An O atom (bonded to 2 In, 1 Ga and 1 Zn; 3.56 Å from the defect) at interstitial H (charge -1; as a hydroxyl; nearest metals Zn at 2.4 Å, In at 2.7 Å, In at 2.8 Å, Zn at 2.9 Å and In at 2.9 Å) in low-density a-InGaZnO₄ (ρ = 4.75 g/cm³) was studied in HSE06 on r2SCAN geometries (remark: such values missed their lab check; a learned potential made the glass; metals trap two of the electrons, and in HSE06 such forms are almost never as stable as charge +1; includes a lasting rearrangement of the glass), where its ¹⁷O quadrupolar coupling constant C_Q equals 4.28 MHz.